Simulation summary

At the DFT-PBE level, K2AuMnCl6 (P-3m1) shows a volume per atom of 27.5 A^3/atom.

At the DFT-r2SCAN level, Cd4HgSe2Te3 (Imm2) (-0.5% biaxial strain in the (100) plane) shows a volume per atom of 32.5 A^3/atom.

At the DFT-PBEsol level, MoGeSi (Cmcm) (+3.38% shear strain between [100] and [010]) shows an average DOS within approximately ±0.2 eV of the Fermi level of 0.130 states/eV per atom, a ΔE vs. the undeformed cell of 8.849 meV atom⁻¹ and a shear stress σs of 5.931 GPa.

At the PBE+U level, Cr2AlF9 (Cmcm) shows a lattice constant a of 7.346 Å, a unit-cell edge length b of 12.47 Å and a length of lattice vector c of 7.425 Å.